We ran r²SCAN ΔSCF on r²SCAN+rVV10 geometries on an N atom (in C4H12HfN2; bonded to 2 C and Hf) of the adsorbed product of the step Hf(NMe2)3* → Hf(NMe2)2* + NMe2* (earlier: Hf(NMe2)4 dissociates at its bond to NMe2) on TiN(100) (clean surface) (θ = 0.86 nm⁻²) (remark: not checked against measurements; the program warned about the relaxation's electronic state; the product may have lower forms) and found that its initial-state N 1s CLS (ref.: N bonded to 2 C and Hf in gas-phase TDMAHf, work function Φ of the adsorbate-free surface added) is 0.00 eV.